Simulation summary

Formula; Symmetry; Functional; Bulk modulus [GPa]
trigonal MoSrAsO₆; P312; PBEsol; 101